Computed values

formula & space group & method & formation energy [eV per atom] \\
\hline
MnCoNi2 & P4/mmm & PET-OMat-S (machine-learned potential) & 0.0 \\